the strontium hafnium tin oxide Sr$_2$HfSnO$_6$ (space group I4/m) was studied in DFT (LDA), where its computed band gap equals 3.99 eV.
Gallium incorporated on the germanium sublattice in zirconium niobium germanide Zr$_3$Nb$_2$Ge$_3$ (space group P6$_3$/mcm) (1 in 12) was studied in DFT-PBEsol, where its energy of substitution equals 0.48 eV.
Neutral interstitial hydrogen in intermetallic TaNb$_2$Mn$_3$ (space group P4/mmm) (24-atom cell, from the pure elements) was studied in PET-OMat-S (machine-learned potential), where its E$_{form}$ equals 0.15 eV.
Within r2SCAN+D3(BJ), cubic calcium hexafluorozirconate(110) (12.0 Å film) is found to have a valence band maximum below the vacuum level of 9.18 eV.
The (100) surface plane of strontium indium phosphide SrInP (space group Pnma) (11.1 Å film) was studied in DFT-HSE06 (remark: doubtful: this k-mesh is coarse for a metal), where its electron work function equals 3.96 eV.
Within DFT (LDA), carbon incorporated on the nitrogen sublattice in ZnN$_2$F$_2$ (space group C2/m) (1 in 14) is found to have a total spin magnetic moment of the cell of 1 μ_B and a highest spin moment of any atom of 0.202 μ_B.
Within DFT-PBEsol, a neutral Sc vacancy (site 3 of 3) in Y2Sc5InN8 (space group C2/m) (32-atom cell, from the pure elements) (remark: doubtful) is found to have an E$_{form}$ of 9.27 eV.
Within vdW-DF-cx, the strontium calcium magnesium oxide SrCa$_2$Mg$_3$O$_6$ (space group C2/m) (remark: doubtful: it includes the strain energy of another functional's geometry) is found to have an enthalpy of mixing ΔH$_{mix}$ from the C2/m end members SrCa$_5$O$_6$ and SrMg$_5$O$_6$ of 47.63 meV atom⁻¹.
Within r2SCAN+rVV10, zinc incorporated on the silicon sublattice in CaCo$_2$SiGe (space group I4mm) (1 in 5) is found to have an energy of substitution of 1.82 eV.
Within PET-OMat-S (machine-learned potential), the tantalum iridium germanide TaIrGe (space group Pnma) is found to have a cell volume per atom of 15.8 Å³/atom.
Within DFT-r2SCAN, the (10-10) surface of TiCu2Al (space group P63/mmc) (10.6 Å film) is found to have a surface energy of 2.41 J/m2.
A sheet of Hf5Se6Te4 (space group Cm) (1 layer) was studied in vdW-DF2, where its electron affinity χ equals 5.06 eV.
Within vdW-DF2, neutral interstitial mercury in β-mercury (32-atom cell) (remark: doubtful) is found to have a density of electronic states g(E) within roughly 0.4 eV on either side of the Fermi level of 0.214 states/eV per atom.
ordered Al$_{0.625}$In$_{0.25}$Ga$_{0.125}$Sb$_{0.5}$As$_{0.5}$ (space group P1) was studied in DFT-r2SCAN, where its directionally averaged hole effective mass (harmonic mean) equals 0.234 m0 and its enthalpy of mixing ΔH$_{mix}$ from the Cm end members Al$_5$Ga$_3$Sb$_4$As$_4$ and Al$_5$In$_3$Sb$_4$As$_4$ equals 3.627 meV atom⁻¹.
Within DFT-r2SCAN, cobalt incorporated on the chromium sublattice in intermetallic CrPt$_2$Ni (space group P4/mmm) (1 in 8) is found to have an a-axis length of 3.845 Å, a c-axis length of 3.685 Å, a mean dopant-site bond length (CN = 12) of 2.665 Å and a volumetric strain based on volume per atom of -0.322 %.
Within HISS, Cu$_2$GeS$_2$Se(010) (space group Imm2) (22.4 Å film) is found to have a valence band maximum below the vacuum level of 5.54 eV.
Within PBEsol+SOC, NpAsS(100) (space group P4/nmm) (5.7 Å film) (remark: doubtful: differences from other cells or methods may come from unequal k-meshes, smearings or other settings) is found to have a net spin moment of 1.01 μB/atom.
The (100) surface of BaZn2AlSn (space group I4mm) (4.6 Å film) was studied in DFT-r2SCAN, where its surface energy equals 0.77 J/m2.
Within DFT-r2SCAN, Cs$_5$HF$_4$(110) (space group I4/m) (6.7 Å film) is found to have a valence band maximum below the vacuum level of 3.28 eV.
The (110) surface of Zr2TiNbN4 (space group P4mm) (11.1 Å film) was studied in vdW-DF3-opt2, where its electron work function equals 2.97 eV.
Within DFT-r2SCAN, Cl substituting for Se (3-fold site) in SrMo6Se8 (space group R-3) (1 in 16) is found to have an a-axis length of 9.658 Å, a c-axis length of 12.07 Å, a mean dopant-site bond length (CN = 3) of 2.494 Å and a volumetric strain based on volume per atom of -0.491 %.
InGaSeTe (space group P3m1) was studied in DFT (LDA) (remark: doubtful: the gap is so narrow that the bands may be inverted), where its conduction-band effective mass equals 0.41 m0.
the francium lithium magnesium telluride FrLiMgTe$_2$ (space group I$\bar{4}$m2) was studied in BEEF-vdW, where its computed band gap equals 2.42 eV.
Na$_2$In$_2$SiS$_6$ (space group Cc) was studied in DFT-HSE06, where its a-axis length equals 12.06 Å, its length of lattice vector b equals 7.951 Å and its c-axis length equals 12.37 Å.